Computed values

Compound & System & Theory & Remark & Result \\
\hline
a-SiO2 with an OH site density of 4.1 sites/nm² & MoOCl4 adsorbed on a full inhibitor layer of ethanol (bound by EtOH + OH* → C2H5O* + H2O; 3.4 per nm²), less one molecule per cell,, A = 1.45 nm², P = 10 Pa & transition-state theory on HSE06-D3(BJ)//r2SCAN+rVV10 & not checked against measurements; one patch of a glass that a learned potential made; the slab has a lower form; with estimated vibrations & log10 of the fractional coverage of physisorbed or chemisorbed intact molecules in equilibrium with the gas at 400 °C, not counting reactions -6.2 \\
bare Ru(0001) & bis(ethylcyclopentadienyl)ruthenium adsorbed on a full inhibitor layer of 1,3-dimethylimidazol-2-ylidene (bound by IMe → C5H7N2* + ½ H2; 3.8 per nm²), less one molecule per cell,, 1.57 nm² cell, gas at 10 Pa & transition-state theory on optB88-vdW//r2SCAN+rVV10 & not checked against measurements; with estimated vibrations & log10 of the fractional coverage of physisorbed or chemisorbed intact molecules in equilibrium with the gas at 250 °C, not counting reactions -3.7 \\